Calculations on Na2Mn2TiTe6 in C2/m with r2SCAN+rVV10 yield a site moments (Mn) of 4.08 μB and a site moments (Ti) of 0.34 μB.

Calculations on La2MnNi9 in P4/mmm with r2SCAN yield a site moments (La) of -0.04 μB and a site moments (Mn) of 3.69 μB.

Calculations on FeNiPt2 in P4/mmm with r2SCAN yield a site moments (Fe) of 3.48 μB, a site moments (Ni) of 0.98 μB and a site moments (Pt) of 0.44 μB.

Calculations on CeMgAg in P-62m with r2SCAN yield a site moments (Ce) of 1.13 μB.

Calculations on Np2AsSe in P4/mmm with r2SCAN yield a site moments (As) of -0.12 μB and a site moments (Se) of -0.03 μB.

With r2SCAN+U, we obtain for NaCeIn2Cl6 in C2/m a site moments (Ce) of 0.99 μB.

With r2SCAN+rVV10, we obtain for MnTaSe4 in C2/m a site moments (Mn) of 3.72 μB and a site moments (Ta) of 0.19 μB.

With r2SCAN+rVV10, we obtain for Rb2U2NpS6 in C2/m a site moments (U) of 2.29 μB and a site moments (Np) of 3.58 μB.

With r2SCAN, we obtain for LaYNpO6 in P-31c a site moments (Np) of 1.02 μB and a site moments (O) of -0.04 μB.

With r2SCAN+rVV10, we obtain for K3CeU2Se6 in C2/m a site moments (Ce) of 1.09 μB and a site moments (U) of 2.66 μB.

Calculations on LiEuB3S6 in Cc with r2SCAN yield a site moments (Eu) of 6.85 μB.

Calculations on ordered Zr0.25Ti0.75Co in P4/mmm with r2SCAN yield a site moments (Zr) of -0.17 μB and a site moments (Co) of 1.43 μB.

With r2SCAN, we obtain for PtCrHfO6 in P4_2nm a site moments (Pt) of -0.04 μB and a site moments (Cr) of 1.81 μB.

With r2SCAN, we obtain for Fr4NpF10 in I4/m a site moments (Np) of 0.97 μB.

With r2SCAN, we obtain for MgRh2Pt8 in C2/m a site moments (Rh) of 0.39 μB.

Calculations on CsCaPuBr6 in P-31c with r2SCAN+U yield a site moments (Pu) of 4.81 μB.